Simulation summary

crystal & theory & remark & result \\
\hline
Σ3 (111)[1-10] symmetric tilt grain boundary in bcc W & r2SCAN meta-GGA & this method missed its lab check & grain boundary energy 2.584 J/m²; excess volume per area 0.36 Å \\
bcc Mo Σ57 (774)[1$\bar{1}$0] symmetric tilt grain boundary & RPBE & the same calculation in r2SCAN missed its lab check & grain boundary energy 1.965 J/m² \\
fcc Ir Σ11(332)[1$\bar{1}$0] STGB & RPBE & the same calculation in r2SCAN missed its lab check & grain boundary energy 1.314 J/m² \\
the Σ19 (331)[1-10] symmetric tilt grain boundary in fcc Cu & r2SCAN meta-GGA & this method missed its lab check & grain boundary energy 0.893 J/m²; excess volume per area 0.22 Å \\
Σ57 (227)[1-10] symmetric tilt grain boundary in fcc Rh & r2SCAN meta-GGA & this method missed its lab check; may include another fault beside the boundary & grain boundary energy 1.181 J/m²; excess volume per area 0.20 Å \\